Calculated properties

At the r2SCAN+rVV10 level, the ligand transfer F* + NbCl5 → Cl* + NbFCl4, which hands Cl to a top Zr atom (originally bonded to 5 F and 3 O) on fluorinated monoclinic ZrO$_{2}$(-111) surface at a F coverage of 18.0 nm⁻² (1.33 nm² surface cell) (remark: the starting site has a lower form; the surface is metastable, as it has a lower form) shows a q$_{TS}$(Zr) of the reacting atom (Bader) of 2.77 e, a q$_{TS}$(F) of the reacting atom (Bader) of -0.73 e, a q$_{TS}$(Nb) of the reacting atom (Bader) of 2.50 e and a q$_{TS}$(Cl) of the reacting atom (Bader) of -0.66 e.